{"formula": "α-cristobalite SiO2(101) with 4.9 single silanols per nm²", "case": "surface O atom (bonded to Si, and to Hf of the adsorbate; 0.3 Å below the adsorbate-free surface's top heavy atom) beside the adsorbed product of the step O-H* + Hf(MeCp)2Me(OMe) → O-Hf(MeCp)Me(OMe)* + MeCpH, coverage 0.61 per nm²", "xc": "r2SCAN+rVV10", "remark": "the product may have lower forms", "r(O-Si) [Å]": 1.60, "surface–adsorbate O–Hf bond length [Å]": 1.95}